Calculated properties

HISS predicts that rhombohedral Sn3Te2Se (R32) has a lowest optical phonon frequency at Γ (imaginary shown as negative) of -115.3 1/cm.
HSE06 hybrid DFT predicts that cubic MnCu4In (F-43m) has a lowest optical phonon frequency at Γ (imaginary shown as negative) of 80.62 1/cm.
EAM (force field) predicts that CoCu (Amm2) has a lowest optical phonon frequency at Γ (imaginary shown as negative) of 119.3 1/cm.
GGA-PBEsol predicts that rhombohedral CsAcSeTe (R3m) (-0.8% uniaxial deformation along [0001]) has a lowest optical phonon frequency at Γ (imaginary shown as negative) of 49.30 1/cm.
r2SCAN meta-GGA predicts that rutile hafnium(IV) oxide (P4_2/mnm) ((001) biaxial strain, ε = +2%) has a lowest optical phonon frequency at Γ (imaginary shown as negative) of 100.1 1/cm, a lattice thermal conductivity at 300 K, averaged over x, y and z of 23.21 W/m-K, a κ_ph(300 K) perpendicular to the c axis of 18.49 W/m-K, a κ_L,c(300 K) of 32.66 W/m-K and a directionally averaged lattice thermal conductivity at 300 K without isotope scattering of 23.36 W/m-K. Experimentally, unstrained HfO2 (phase not stated) has a thermal conductivity of 1.73 W/(m K) (ceramic, density 9.0 g/cm3), a thermal conductivity of 1.67 W/(m K) (311 K) and a thermal conductivity of 1.14 W/(m K) (298 to 698 K).
r2SCAN meta-GGA predicts that AgSnGaF6 (P3) has a lowest optical phonon frequency at Γ (imaginary shown as negative) of 72.26 1/cm, an average high-frequency dielectric constant of 2.980, a polarization-averaged long-wavelength refractive index of 1.726 and a birefringence (n_e − n_o) of -0.089.
vdW-DF2 gives cubic TiRuRhGe (F-43m) a lowest optical phonon frequency at Γ (imaginary shown as negative) of 76.42 1/cm.
DFT-LDA gives tetragonal strontium thioaluminate (I422) a lowest optical phonon frequency at Γ (imaginary shown as negative) of 65.00 1/cm.
GGA-PBEsol gives rhombohedral HgZn3S2Te2 (R3m) a lowest optical phonon frequency at Γ (imaginary shown as negative) of 18.88 1/cm.
GGA-PBEsol gives orthorhombic CaHg (Cmcm) (at the lattice parameters of CaZn) a lowest optical phonon frequency at Γ (imaginary shown as negative) of 50.63 1/cm.
GGA-PBEsol gives tetragonal Nb2Al (I4/mmm) a lowest optical phonon frequency at Γ (imaginary shown as negative) of 179.9 1/cm.
HSE06 hybrid DFT predicts that tetragonal NbW5Ta2 (I4/mmm) has a lowest optical phonon frequency at Γ (imaginary shown as negative) of 148.1 1/cm.
PET-OMat-S (machine-learned potential) predicts that trigonal Ti3Pt3Sn2Si (P3m1) has a lowest optical phonon frequency at Γ (imaginary shown as negative) of 63.71 1/cm, a lattice thermal conductivity at 300 K, averaged over x, y and z of 12.06 W/m-K, a κ_ph(300 K) perpendicular to the c axis of 12.53 W/m-K, a κ_L,c(300 K) of 11.14 W/m-K and a directionally averaged lattice thermal conductivity at 300 K without isotope scattering of 12.27 W/m-K.
HSE06 hybrid DFT predicts that monoclinic Fr2Ag3Cl5 (C2/m) (at the lattice parameters of Fr2Na3Cl5) has a lowest optical phonon frequency at Γ (imaginary shown as negative) of -46.11 1/cm.
PET-OMAD-S (machine-learned potential) gives LaY2NC2 (P-3m1) a lowest optical phonon frequency at Γ (imaginary shown as negative) of 77.99 1/cm.
HSE06 hybrid DFT predicts that VTiSi (I4/mmm) has a lowest optical phonon frequency at Γ (imaginary shown as negative) of 126.8 1/cm.